Computed values

Q: What does HSE06 hybrid DFT give for the Ge–Zn complex (Ge_Al–Zn_Al) in sapphire (Al2O3) (charge -1, spin 1/2, about C3 symmetry, nucleus: O with 3 Al at 1.82 to 1.93 Å and 1 Ge at 2.07 Å, 2.07 Å from the atom with the most spin, mean of 3 alike) (remark: this charge is never the stable one)?
A: The net p spin on the atom (in its PAW sphere) is 0.088 electrons.